DFT results

Within hybrid DFT (HSE06), AuCrSe2 [R3m] is found to have a mean electron mass of 0.31 m_e.
Mg$_2$LaTaO$_6$ [P2$_1$/c] was studied in DFT (PBEsol) (remark: doubtful), where its mean electron mass equals 1.56 m_e.
Within DFT-LDA, In$_2$GaAl$_2$Sb$_5$ [I$\bar{4}$m2] is found to have a mean electron mass of 0.03 m_e.
Within SG4, AgBSSe [I2$_1$2$_1$2$_1$] is found to have a mean electron mass of 0.31 m_e.
Within DFT-LDA, Mg$_2$CdSn$_2$Te$_5$ [R3m] (remark: doubtful: the gap is so narrow that the bands may be inverted) is found to have a mean electron mass of 0.51 m_e.
Within DFT (PBEsol), Y$_4$Sc$_2$WO$_{12}$ [P1] (remark: doubtful) is found to have a mean electron mass of 3.58 m_e.
Sc$_3$Al$_3$P$_2$O$_6$ [C2/m] was studied in DFT (r2SCAN), where its mean electron mass equals 1.90 m_e.
Within optB88-vdW, CdZnGeSe$_4$ [I$\bar{4}$] is found to have a mean electron mass of 0.12 m_e.
Within DFT (PBEsol), LiRbK$_2$OI$_2$ [I4mm] is found to have a mean electron mass of 0.35 m_e.
Within vdW-DF3-opt1, CsCaLaCl$_6$ [P312] (remark: doubtful) is found to have a mean electron mass of 5.13 m_e.
NaLiSe [P4$_2$/mmc] was studied in DFT-LDA, where its mean electron mass equals 0.24 m_e.
CsAgOsO$_4$ [I$\bar{4}$] was studied in SCAN+rVV10, where its mean electron mass equals 0.93 m_e.